DFT results

Calculations on Hf substituting for Ta (3-fold site) in Ta2Nb2C3 in R3m (1 in 8) with PBEsol yield a density of electronic states g(E) within roughly 0.4 eV on either side of the Fermi level of 0.372 states/eV per atom.
With r2SCAN, we obtain for O_N in TiHfCN in R3m (14.3% O substitution) a density of electronic states g(E) within roughly 0.4 eV on either side of the Fermi level of 0.292 states/eV per atom.
With r2SCAN, we obtain for PbSi5 in P3m1 a density of electronic states g(E) within roughly 0.4 eV on either side of the Fermi level of 0.123 states/eV per atom.
Calculations on MgAgLuB6 in Amm2 with PBEsol yield a density of electronic states g(E) within roughly 0.4 eV on either side of the Fermi level of 0.264 states/eV per atom and an alloy formation enthalpy from the Cmmm parent compounds Mg₂LuB₆ and Ag₂LuB₆ of 0.233 meV per atom.
With r2SCAN, we obtain for a neutral Fe-on-Os antisite in OsFeNi6 in C2/m (32-atom cell) a density of electronic states g(E) within roughly 0.4 eV on either side of the Fermi level of 0.939 states/eV per atom, a degree of spin polarisation around EF of -40.36 %, a cell spin magnetic moment of 34.22 Bohr magnetons and a largest atomic spin magnetic moment of 3.256 Bohr magnetons.
Calculations on Ta_Zr in ZrTiSi₄ in P2₁/m (1 out of 4) with r2SCAN yield a density of electronic states g(E) within roughly 0.4 eV on either side of the Fermi level of 0.285 states/eV per atom.
With LAK, we obtain for Bi_Ge in Si₂CGe in P3m1 (1 out of 9) a density of electronic states g(E) within roughly 0.4 eV on either side of the Fermi level of 0.191 states/eV per atom.
Calculations on Na₂CdPb in F4̄3m with PBEsol yield a density of electronic states g(E) within roughly 0.4 eV on either side of the Fermi level of 0.203 states/eV per atom.
Calculations on Sr_Th in ThPt₂ in Fd3̄m (1 out of 8) with r2SCAN+SOC yield a density of electronic states g(E) within roughly 0.4 eV on either side of the Fermi level of 0.619 states/eV per atom.
Calculations on neutral Va_Ag in AgTa₂Sb₃ in P4̄m2 (simulation box of 24 atoms) with r2SCAN yield a density of electronic states g(E) within roughly 0.4 eV on either side of the Fermi level of 0.522 states/eV per atom.
With r2SCAN, we obtain for Zr₃Ta₄C₇ in C2/m a density of electronic states g(E) within roughly 0.4 eV on either side of the Fermi level of 0.270 states/eV per atom.
With r2SCAN, we obtain for Co substituting for Mn in Hf2Mn in Fd-3m (1 in 8) a density of electronic states g(E) within roughly 0.4 eV on either side of the Fermi level of 0.796 states/eV per atom.